Computed values

1. F-covered Si(111) at 3.9 F atoms/nm², starting from the clean (2×2) reconstruction with adatoms and rest atoms, removal of one surface atom as SiF(g), 1.53 nm^2 surface supercell: rev-vdW-DF2//r2SCAN+rVV10 (remark: not checked against measurements; an upper bound) ΔE_removal at the most favorable site found, with any ligands drawn from the surface 4.34 eV
2. Ge(111) terminated with 1 ML Cl (one per top Ge atom) and carrying an extra 6.4 Cl/nm², removal of one surface atom as GeCl2(g), 1.25 nm^2 surface supercell: rev-vdW-DF2//r2SCAN+rVV10 (remark: not checked against measurements; a rebuilt layer, which a real surface needn't reach; an upper bound) ΔE_removal at the most favorable site found, with any ligands drawn from the surface 0.62 eV
3. 4H-SiC(000-1), with one H on each top C atom, after adsorbing 12.2 H per nm², removal of one surface atom as SiH3(g), 0.98 nm² cell: rev-vdW-DF2//r2SCAN+rVV10 (remark: not checked against measurements; a rebuilt layer, which a real surface needn't reach; an upper bound; on the hexagonally stacked one of this polytype's two terraces) ΔE_removal at the most favorable site found, with any ligands drawn from the surface 3.39 eV
4. clean SrO-terminated tetragonal SrTiO3(001) surface after substitution of 0.8 O nm⁻² by 2 F each, removal of one surface atom as SrF2(g), 1.21 nm^2 surface supercell: RPBE//r2SCAN+rVV10 (remark: not checked against measurements; an upper bound) ΔE_removal at the most favorable site found, with any ligands drawn from the surface 3.98 eV